Calculated properties

At the r²SCAN level, cleavage through a sheet of Hf on Rh sites in the (111) plane of Rh (space group Fm-3m) (4.0 Hf per nm² or 1 per 4 primitive cells of the plane, neutral cell, cut between atomic planes 2.19 Å apart) (remark: not checked against measurements; r2SCAN probably overstates the clean faces' magnetism) shows a change in unrelaxed cleavage energy per Hf atom with respect to the pristine crystal of 0.18 eV, an ideal cleavage strength (rigid separation) of 33.8 GPa and a peak traction change Δσ_max/σ_max,0 relative to the pure crystal of -2.2 %.